Computed values

formula & symmetry & system & method & result \\
\hline
MgGa₂ & P6₃/mmc, #194 & - & r²SCAN & density ρ 4.94 g/cm3; energy relative to competing phases -4 meV atom⁻¹; E_coh 2.61 eV atom⁻¹; DOS at the Fermi level 0.23 per eV per atom \\
CsCl-type TmAu & - & - & r²SCAN & density ρ 13.90 g/cm3; energy relative to competing phases 28 meV atom⁻¹; DOS at the Fermi level 0.46 per eV per atom \\
UO₃ & P6₃/mmc, #194 & no spin & r²SCAN+U & B0 172 GPa \\
YFe₅Pt₄ & Cmmm, #65 & - & r²SCAN & magnetic moment per atom 1.61 μ_B/atom \\
Lu₃S₄ & Cmmm, #65 & - & r²SCAN & formation enthalpy -2.28 eV atom⁻¹ \\
K2PtCl6-type Rb₂HfCl₆ & - & - & r²SCAN+rVV10 & formation enthalpy -2.36 eV atom⁻¹ \\
K₂Ag₃Mn₃Te₆ & Imm2, #44 & - & r²SCAN+rVV10 & density ρ 5.14 g/cm3; energy relative to competing phases 43 meV atom⁻¹; E_coh 3.18 eV atom⁻¹; DOS at the Fermi level 0.22 per eV per atom \\
KLiTe & P4/nmm, #129 & - & GGA-PBE & B0 19 GPa \\
U4BeSi3 & Pmm2 & - & r²SCAN & formation enthalpy -0.29 eV atom⁻¹ \\
CaPb2TeO6 & R-3 & - & r²SCAN & magnetic moment per atom 0.00 μ_B/atom \\
CsCo2F6 & Fd-3m & - & r²SCAN & calculated E_gap 0.00 eV \\
Ac₃Au₃Sb₄ & I4̄3d, #220 & - & r²SCAN & magnetic moment per atom 0.00 μ_B/atom \\
K₂LiYF₆ & Fm3̄m, #225 & - & r²SCAN & magnetic moment per atom 0.00 μ_B/atom \\
RbAlTiO₄ & Imm2, #44 & - & r²SCAN & calculated E_gap 4.38 eV \\
Rb₂WO₄ & P3̄m1, #164 & - & GGA-PBE & magnetic moment per atom 0.00 μ_B/atom \\
BaZr₂F₁₀ & C2/c, #15 & - & PBE0 & formation enthalpy -3.99 eV atom⁻¹ \\
ZrBe₂C₂ & P3̄m1, #164 & - & r²SCAN+rVV10 & density ρ 4.72 g/cm3; E_coh 6.36 eV atom⁻¹; DOS at the Fermi level 0.061 per eV per atom \\
LiTaMoO6 & P42nm & - & r²SCAN+rVV10 & density ρ 6.36 g/cm3; energy relative to competing phases 56 meV atom⁻¹; E_coh 6.21 eV atom⁻¹ \\
Lu₃AgAu₂In₃ & P6̄2m, #189 & - & r²SCAN & shear modulus 39 GPa; Young's modulus of elasticity 102 GPa \\
CsMnFeF₆ & Imma, #74 & - & r²SCAN & average volume per atom 16.3 A^3/atom \\
WOCl4 & I4 & - & HSE & calculated lowest direct bandgap 2.99 eV \\
Yb₂Ta₂WGe₄ & P2₁/c, #14 & - & r²SCAN & average volume per atom 18.0 A^3/atom \\
Li₄₇N₁₁Te₇ & Cm, #8 & - & HSE & calculated lowest direct bandgap 3.10 eV \\
Hf₂TcOs & P4/mmm, #123 & - & r²SCAN & density ρ 15.72 g/cm3; E_coh 7.46 eV atom⁻¹; DOS at the Fermi level 0.669 per eV per atom \\